Compound	Space group	System	Theory	Remark	Result
4H-GaN	-	relaxed from P63mc	r2SCAN+D3(BJ)	doubtful: it includes the strain energy of another functional's geometry	heat of formation -0.4 eV atom⁻¹
YNbN2S	#187	+1% [0001] uniaxial strain, lateral dimensions fixed	PBEsol	-	total energy per atom referenced to zero strain 0.921 meV per atom; uniaxial stress (tension positive) 2.237 GPa
InAl3PAs3	Pm	-0.8% uniaxial strain along [001]	GFN1-xTB (tight binding)	-	cell volume per atom 22 Å³/atom
FeB-type TiSi	#62	+0.5% uniaxial deformation along [010]	r2SCAN	-	D(E) averaged from about 0.2 eV below to about 0.2 eV above EF 0.274 states/eV per atom; total energy per atom referenced to zero strain 0.232 meV per atom; uniaxial stress (tension positive) 1.144 GPa